DFT results

With PET-OMat-S (machine-learned potential), we obtain for BeZn₃S₃Se(112̄0) surface in P3m1, no. 156 (5.6 Å thick layer) a surface energy of 0.31 J/m².
Calculations on Ir₂Pd₃ in Immm, no. 71 with GGA-PBEsol yield a volume of 14.3 Å³ per atom.
Calculations on Hf-site Mo (Mo(Hf)) in ordered Hf₀.₂₅Ti₀.₇₅ in P4/mmm, no. 123 (1 out of 8) with GGA-PBE yield a substitution energy of 0.19 eV.
Calculations on AgFeAs(001) surface in P4/nmm, no. 129 (12.0 Å thick layer) with GGA-PBEsol (remark: doubtful) yield a computed band gap of 0.00 eV.
Calculations on a neutral Zr-site vacancy (V(Zr)) in ordered Zr₀.₅Ti₀.₅S₂ in P3̄m1, no. 164 (24-atom supercell at +1% (0001) epitaxial strain) with PBE+D3(BJ) (remark: doubtful: the moment doesn't fit the electron count, so bands are partly filled on this k-mesh) yield a computed gap between filled and empty levels of 0.000 eV.
With GGA-PBE, we obtain for a neutral Nb-site vacancy (V(Nb)) (site 1 of 2) in CaZrNb₂O₈ in C2, no. 5 (24-atom host supercell) a net spin moment of the cell of 5 μB.
Calculations on N substituting for C (site 2 of 4) in NbSi3C4 in P3m1 (1 in 16) with BLYP yield a density of states within about 0.4 eV of the Fermi level of 0.243 states/eV per atom.
With MACE-MPA-0 (machine-learned potential), we obtain for BaSrRuO₄ in I4mm, no. 107 a bulk modulus of 103 GPa.
Calculations on the (100) surface of Si2CN4 in Aea2 (13.8 Å film) with HSE06@PBE yield an ionization potential of 7.47 eV.
Calculations on Ag₂InSn(010) surface in P2₁/m, no. 11 (9.8 Å thick layer) with r2SCAN meta-GGA yield a work function of 4.21 eV.
Calculations on Rb₂SnBr₄Cl₂ in I4/mmm, no. 139 with GGA-PBEsol yield a mean electronic relative permittivity of 3.378 and a long-wavelength refractive index (mean over directions) of 1.838.
Calculations on MgMn6Sn3Ge3 in P-6m2 with r2SCAN meta-GGA yield a density of 7.169 g/cm³, a mean distance to the nearest neighbour of 2.650 Å, a lattice constant a of 5.247 Å, a lattice constant c of 9.014 Å, a mean distance from Sn to its 6 nearest neighbours of 2.735 Å and a mean distance from Ge to its 6 nearest neighbours of 2.668 Å.
With DFT-LDA, we obtain for an atomically thin sheet of BiSb₃Te₃Se₃ an ionization potential of 5.30 eV.
Calculations on half-Heusler HfNiSi(110) surface (10.1 Å thick layer) with PET-OMat-S (machine-learned potential) yield a surface energy of 2.22 J/m².
With MACE-MPA-0+D3(BJ) (machine-learned potential), we obtain for Sb2SSeTe in R3m (remark: without LO-TO splitting) a highest zone-center phonon frequency of 235 cm⁻¹.
With DFT-LDA, we obtain for AuCuSn2 in P312 (remark: doubtful: it includes the strain energy of another functional's geometry) a formation energy of -0.13 eV per atom.
With r²SCAN+rVV10, we obtain for Pb substituting for In in In2AlP2Sb in I-4m2 (1 in 10) (remark: doubtful: the moment doesn't fit the electron count, so bands are partly filled on this k-mesh) a net spin moment of the cell of 0.750 μB and a largest spin moment on one atom of 0.077 μB.
With r2SCAN meta-GGA, we obtain for Al₄As₃N in Pm3̄m, no. 221 (remark: doubtful: the cell and its end members may not have kept one structure) an energy of mixing from AlN and AlAs in the Fm-3m structure of 538.3 meV/atom.
With GGA-PBE, we obtain for ordered Sc₀.₆In₀.₄N in Immm, no. 71 (remark: doubtful) a static dielectric constant of 51.2.
With RPBE, we obtain for Li₂AuAlAs₂(112̄0) surface in R3m, no. 160 (6.4 Å thick layer) (remark: doubtful: the gap is so narrow that the bands may be crossed or inverted) a computed smallest direct gap of 0.352 eV.
With GGA-PBEsol, we obtain for ordered In₀.₇₅Ga₀.₂₅P(010) surface in Cm, no. 8 (6.1 Å thick layer) an electron affinity of 4.76 eV.
Calculations on a (101̄0)-oriented film of TaN (thickness t ≈ 8 Å) with GGA-PBE yield a density of states within about 0.2 eV of the Fermi level of 0.385 states/eV per atom.
With GGA-PBE, we obtain for a neutral Ag interstitial in Ag9InGaBi in P3 (36-atom cell, from the pure elements) a formation energy of 0.73 eV.
Calculations on Sb-site Te (Te(Sb)) in Ba₂Cu₂PSb in P6̄m2, no. 187 (1 out of 4) with GGA-PBEsol (remark: doubtful) yield a density of states within about 0.4 eV of the Fermi level of 0.299 states/eV per atom.